Calculated properties

Crystal	Space group	System	Functional	Result	measured
Rb2Yb2Pt7	P-3m1	-	r2SCAN	density 12.34 g/cm³; cohesive energy 4.82 eV/atom; states at Fermi level 1.29 per eV per atom	-
Fe2As (diiron arsenide)	Pnma	-	r2SCAN	density 7.52 g/cm³; cohesive energy 4.09 eV/atom; states at Fermi level 0.433 per eV per atom	-
cesium gallium telluride Cs3GaTe3	P-62m	-	HSE06	calculated band gap 2.7 eV	-
Gd3Bi3O8Cl2	P4mm	-	PBE	largest atomic moment 6.82 μB; magnetisation 0.29 T; lead of parallel spins over the best other order -3 meV per magnetic atom	-
EuSO4 (europous sulfate)	I-42m	-	HSE06	band gap by HSE06 3.72 eV	-
sodium manganese niobium oxide NaMn3Nb4O12	Im-3	-	r2SCAN	volume 11 Å³ per atom	-
TiV2Ge3Sb3	P4/nmm	-	r2SCAN	density 7.59 g/cm³; energy above competing phases 61 meV/atom; cohesive energy 3.95 eV/atom; states at Fermi level 0.34 per eV per atom	-
MoNBr	C2/m	-	r2SCAN	largest atomic moment 0.76 μB; magnetisation 0.00 T	-
SrSi2O2N2	Cmc2_1	-	r2SCAN	net moment 0.0 μB per atom	-
calcium cadmium fluoride CaCdF4	R-3m	-	AFQMC on cohesion (with the RPA's size correction)	cohesive energy by AFQMC 4.38 eV per atom; share of the cohesive energy that comes from correlation 25 %	-
bismuth magnesium telluride Bi2MgTe4	R-3m	-	rev-vdW-DF2	density 6.94 g/cm³; energy above competing phases 6 meV/atom	-
thallium bismuth oxide TlBiO2	I-4	-	r2SCAN+rVV10	volume 19 Å³ per atom	-
ScMgSn	I4/mmm	-	r2SCAN	density 4.54 g/cm³; energy above competing phases -25 meV/atom; cohesive energy 3.53 eV/atom; states at Fermi level 0.32 per eV per atom	-
calcium manganese nitride CaMn2N2	I4/mmm	-	r2SCAN+rVV10	calculated least direct gap 0.38 eV	-
CdI2-type hafnium(IV) selenide	-	-	r2SCAN+rVV10	calculated band gap 0.8 eV	band gap 1.1 eV
Ti2CO2	P-3m1	-	r2SCAN+rVV10	net moment 0.0 μB per atom	-
RaBaFeWO6	Cccm	-	r2SCAN+U	volume 14 Å³ per atom	-
Rb3ScAs2O6	P-3m1	-	r2SCAN	volume 18 Å³ per atom	-
TlYTe2	P63/mmc	-	r2SCAN+rVV10	volume 34 Å³ per atom	-
lithium thallium copper fluoride Li2TlCuF6	R-3	-	r2SCAN	net moment 0.0 μB per atom	-
LiLa intermetallic	Pm-3m	-	r2SCAN	net moment 0.3 μB per atom	-
lanthanum platinum copper germanide LaPt2CuGe	P4/nmm	-	PBE	volume 19 Å³ per atom	-
Ti2Be3Ga	R-3m	no spin	r2SCAN	calculated band gap 0.0 eV	-
actinium technetium oxide AcTcO3	R-3c	-	r2SCAN	largest atomic moment 1.19 μB; magnetisation 0.35 T; size of the spin polarisation at Fermi level 100 %; lead of parallel spins over the best other order 26 meV per magnetic atom	-